hydroxylated (101) face of α-cristobalite SiO2 with 4.9 OH nm⁻² present as single silanols, band of the bend of OH bonded to Si (mixed with the Si-O stretch of OH bonded to Si; motion of the slab's own bonds; the lower in wavenumber of 2 such; 4 modes per cell) at the reacting site before the step Ge-O-H* + HfCl4 → Ge-O-HfCl3* + HCl (earlier: GeCl4 binds at O-H and loses Cl as HCl, then H2O replaces the grafted group's Cl with OH, releasing HCl (three times)), 1.6 nm² cell by r2SCAN+rVV10 => participation of the named motion in the band 55 %